Computed values

additional Ar atom in a-Ta4N5, in one cell, at the most stable site, with nearby atoms Ta 2.57, N 2.67, N 2.90, N 2.92, N 2.93, Ta 2.94, Ta 3.15, Ta 3.21, Ta 3.23 Å away; r²SCAN (remark: a most stable site has a host atom moved to another place, and a lower one may have been missed; a learned potential made the glass); wavenumber of the lowest of three localised argon modes in a rigid host 166 cm-1; middle of the three Ar normal-mode frequencies in a rigid host 206 cm-1; wavenumber of the highest of three localised argon modes in a rigid host 252 cm-1